Computed values

monoclinic CuMg(SO₄)₂ (P2₁/c) by r2SCAN meta-GGA => net spin moment 0.00 μB per atom
Ti7NbN8 (Fm-3m), at 600 K by r2SCAN meta-GGA => cubic anharmonicity of the forces at classical thermal amplitudes as a percentage of the harmonic term 20, four-phonon percentage of the total scattering rate of heat-carrying phonons 28
rhombohedral Sr₂Hf₇O₁₆ (R3̄), temp. 600 K by r2SCAN meta-GGA => phonon frequency below which 50% of the heat is carried for a grain size of 100 nm 70 cm^-1, phonon frequency below which 90% of the heat is carried for a grain size of 100 nm 173 cm^-1
orthorhombic InAlP₂S₈ (P222) by r2SCAN and r2SCAN+rVV10 (remark: signs depend on the cell's orientation) => Pockels tensor component r41 -2.62 pm/V, Pockels tensor component r52 -1.09 pm/V, Pockels tensor component r63 -1.04 pm/V
orthorhombic Cs₂PdSb₂ (Cmcm), positive charge carriers (holes) by r2SCAN+SOC (remark: The undoped crystal's own electrons and holes change the coefficient by 10 μV/K or more up to 10¹⁹ per cm³ at 900 K, and the second set's often at heavier doping and lower temperature too. Those values, of which some even have their sign reversed, hang on the gap, and on giving electrons and holes the same relaxation time. HSE06 gives these bands a gap of 1.23 eV) => maximum PF/τ at 300 K 13 ×10¹⁰ W/(m K² s), maximum PF/τ at 600 K 20 ×10¹⁰ W/(m K² s), maximum PF/τ at 900 K 25 ×10¹⁰ W/(m K² s)
Ba2PCl (R-3m), electrons by HSE06+SOC => absolute Seebeck coefficient S(T = 300 K) at doping level N = 1e+18 cm⁻³ -508 μV/K, absolute Seebeck coefficient S(T = 300 K) at doping level N = 1e+19 cm⁻³ -312 μV/K, absolute Seebeck coefficient S(T = 300 K) at doping level N = 1e+20 cm⁻³ -134 μV/K, absolute Seebeck coefficient S(T = 300 K) at doping level N = 1e+21 cm⁻³ -34 μV/K
calcite calcium carbonate, negative charge carriers (e⁻) by r2SCAN+SOC => absolute Seebeck coefficient S(T = 600 K) at doping level N = 1e+18 cm⁻³ -794 μV/K, absolute Seebeck coefficient S(T = 600 K) at doping level N = 1e+19 cm⁻³ -596 μV/K, absolute Seebeck coefficient S(T = 600 K) at doping level N = 1e+20 cm⁻³ -399 μV/K, absolute Seebeck coefficient S(T = 600 K) at doping level N = 1e+21 cm⁻³ -212 μV/K
trigonal thulium oxysulfide (P3̄m1), negative charge carriers (e⁻) by r2SCAN+SOC => absolute Seebeck coefficient S(T = 600 K) at doping level N = 1e+18 cm⁻³ -600 μV/K, absolute Seebeck coefficient S(T = 600 K) at doping level N = 1e+19 cm⁻³ -403 μV/K, absolute Seebeck coefficient S(T = 600 K) at doping level N = 1e+20 cm⁻³ -216 μV/K, absolute Seebeck coefficient S(T = 600 K) at doping level N = 1e+21 cm⁻³ -79 μV/K
monoclinic Ba₂RhOF₆ (Cc) by r2SCAN meta-GGA => lattice vibrational free energy at 50 K 46 meV atom⁻¹, lattice vibrational free energy at 100 K 44 meV atom⁻¹, lattice vibrational free energy at 200 K 29 meV atom⁻¹, lattice vibrational free energy at 298 K 5 meV atom⁻¹, lattice vibrational free energy at 600 K -108 meV atom⁻¹, lattice vibrational free energy at 1000 K -316 meV atom⁻¹
rhombohedral MgGa₂TiO₆ (R3) by r2SCAN meta-GGA => elastic tensor component C15 7.2 GPa
TiAu4 (I4/m), at 600 K by r2SCAN meta-GGA => median mean free path Λ of thermal energy carriers 5.2 nm, median phonon group velocity (heat-carrying modes) 1.5 km/s, median relaxation time of heat-carrying phonons 3.0 ps
triclinic MgGaAlTeSe₃ (P1), positive charge carriers (holes) by HSE06+SOC => absolute Seebeck coefficient S(T = 900 K) at doping level N = 1e+18 cm⁻³ 754 μV/K, absolute Seebeck coefficient S(T = 900 K) at doping level N = 1e+19 cm⁻³ 555 μV/K, absolute Seebeck coefficient S(T = 900 K) at doping level N = 1e+20 cm⁻³ 358 μV/K, absolute Seebeck coefficient S(T = 900 K) at doping level N = 1e+21 cm⁻³ 168 μV/K